DFT results

formula	symmetry	theory	magnetization M [μ_B/atom]	experimental value
TlHgNpBr6	P312	r2SCAN+rVV10	0.00	-
Cs2KGdAt6	Fm-3m	r2SCAN+rVV10	0.70	-
Y3Mn2Sn7	Cmmm	DFT-r2SCAN	0.00	-
Ce4SiBr6	Pbam	r2SCAN+U	0.00	-
Rb3CuHg2F9	C2/m	DFT-r2SCAN	0.00	-
CsTcH2Br8	P-1	r2SCAN+rVV10	0.00	-
CoIr3	C2/m	DFT-r2SCAN	0.00	-
Tl4MgU3Te8	R-3m	r2SCAN+rVV10	0.50	-
Ce3Pu2O9	I-4m2	r2SCAN+U	0.71	-
Ba3CaPt2O9	P-3m1	DFT-r2SCAN	0.13	-
V2MoF8	C2/m	r2SCAN+U	0.00	-
FeNi3	P4/mmm	DFT-r2SCAN	1.24	FeNi3 (Cu3Au type, Pm-3m): saturation moment per atom = 1.2 μB (0 K, ordered state)
PbTc(PO4)2	C2/m	DFT-r2SCAN	0.00	-
RbTl2NpCl8	P2/m	r2SCAN+rVV10	0.17	-
UPd2Sn	Pnma	DFT-r2SCAN	0.00	-
BaSrYWO6	P2	r2SCAN+U	0.10	-